Computed values

Q: What does DD-r2SCAN give for a complex of substitutional silicon on the hafnium site and an oxygen vacancy in baddeleyite-type HfO2 (on the O site with 3 Hf neighbours at a mean 2.08 Å, net spin 1 μB at charge +1 and 0 μB at charge 0, in a metastable form at charge 0) (remark: one charge is never the lowest (negative U); the host also self-traps holes; such values missed their lab check)?
A: The vertical transition energy for radiative hole capture, initial charge state 0 is 3.62 eV and the vertical optical transition energy for hole ionization at q = +1 is 6.24 eV.